Calculated properties

With r²SCAN, we obtain for Fr2MoAgCl6 in Fm-3m a direction-averaged hole mass m<sub>h</sub> (harmonic mean) of 2.965 mₑ and a maximum site-projected spin moment of 2.297 μB.

With HSE06, we obtain for Sn<sub>2</sub>BiKO<sub>6</sub> in P4mm (remark: doubtful) a direction-averaged hole mass m<sub>h</sub> (harmonic mean) of 1.365 mₑ.

Calculations on ordered Sc<sub>0.5</sub>Al<sub>0.5</sub>BN<sub>2</sub> in Pm with r²SCAN yield a direction-averaged hole mass m<sub>h</sub> (harmonic mean) of 1.303 mₑ and a highest Γ-point phonon frequency of the simulation cell of 1071 cm^-1.

With LDA, we obtain for V<sub>2</sub>CdCaO<sub>7</sub> in C2 (remark: doubtful) a direction-averaged hole mass m<sub>h</sub> (harmonic mean) of 3.282 mₑ.

Calculations on CdHgMgS<sub>3</sub> in Imm2 with r²SCAN yield a direction-averaged hole mass m<sub>h</sub> (harmonic mean) of 0.414 mₑ.

With SCAN+rVV10, we obtain for Sn<sub>2</sub>CaSe<sub>3</sub> in P-3m1 a direction-averaged hole mass m<sub>h</sub> (harmonic mean) of 0.158 mₑ.

With r2SCAN+rVV10, we obtain for ordered GaTe<sub>0.5</sub>Se<sub>0.5</sub> in R3m a direction-averaged hole mass m<sub>h</sub> (harmonic mean) of 0.271 mₑ.

Calculations on Al<sub>6</sub>P<sub>2</sub>As<sub>3</sub>Sb in Pmm2 with LDA yield a direction-averaged hole mass m<sub>h</sub> (harmonic mean) of 0.293 mₑ.